We ran DD-PBE0 on HSE06 geometries on a complex of a missing O atom and a Mg substitutional on Al in θ-aluminium oxide (charge 0, spin 1/2, on the O site with 3 Al at a mean 1.83 Å and the Al site with 6 O at a mean 1.93 Å, about C1 symmetry, nucleus: Al with 5 O at 1.85 to 1.91 Å, 3.45 Å from the atom with the most spin) (remark: this charge is never the stable one) and found that its ²⁷Al CQ is 9.08 MHz and its ∫(ρ↑ − ρ↓) dV over the atom's Voronoi cell is 0.118 electrons. We ran r2SCAN on HSE06 geometries on S on N's site in wurtzite AlN [P63mc] (charge 0, spin 1/2, about Cs symmetry, nucleus: Al with 4 N at 1.88 to 1.91 Å, 3.26 Å from the atom with the most spin) and found that its ²⁷Al CQ is -2.40 MHz and its ∫(ρ↑ − ρ↓) dV over the atom's Voronoi cell is 0.012 electrons. We ran PBEsol on HSE06 geometries on Al on Y's site next to Ge on Y's site in cubic Y2O3 [Ia-3] (charge 0, spin 1/2, on the Y site with 6 O at a mean 2.28 Å and the Y site with 6 O at a mean 2.28 Å, about C1 symmetry, nucleus: Al with 4 O at 1.82 to 1.89 Å, part of the defect, 3.87 Å from the atom with the most spin) (remark: this charge is never the stable one) and found that its ²⁷Al CQ is -5.36 MHz and its ∫(ρ↑ − ρ↓) dV over the atom's Voronoi cell is 0.001 electrons. When a complex of a missing O atom and an Al substitutional on Si in zircon (ZrSiO₄) (charge 0, spin 1/2, about Cs symmetry, nucleus: Al with 3 O at 1.71 to 1.72 Å, part of the defect and with the most spin) is calculated with DD-PBE0 on HSE06 geometries, the ²⁷Al CQ is 14.5 MHz and the ∫(ρ↑ − ρ↓) dV over the atom's Voronoi cell is 0.395 electrons. We ran PBEsol on HSE06 geometries on Al on Mg's site next to B on Mg's site in MgO [Fm-3m] (charge +1, spin 1/2, about Cs symmetry, nucleus: Al with 6 O at 1.91 to 2.07 Å, part of the defect, 3.5 Å from the atom with the most spin) (remark: the sign means little, as η is near 1) and found that its ²⁷Al CQ is -2.11 MHz. We ran DD-PBE0 on HSE06 geometries on a complex of a Ti substitutional on Hf and an Al substitutional on Zr in HZO [Pc] (polar orthorhombic phase, Hf and Zr in alternate (001) planes, charge 0, spin 1/2, about C1 symmetry, nucleus: Al with 6 O at 1.92 to 1.98 Å, part of the defect, 1.97 Å from the atom with the most spin) (remark: a lower, rearranged state exists) and found that its ²⁷Al CQ is 3.36 MHz and its ∫(ρ↑ − ρ↓) dV over the atom's Voronoi cell is -0.008 electrons. When Al on Hf's site next to S on O's site in monoclinic HfO2 [P21/c] (charge 0, spin 1/2, on the O site with 3 Hf at a mean 2.08 Å, about C1 symmetry, nucleus: Al with 4 O at 1.76 to 2.09 Å and 1 S at 2.25 Å, part of the defect, 2.25 Å from the atom with the most spin) is calculated with DD-PBE0 on HSE06 geometries (remark: this charge is never the stable one), the ²⁷Al CQ is -7.45 MHz and the ∫(ρ↑ − ρ↓) dV over the atom's Voronoi cell is -0.003 electrons.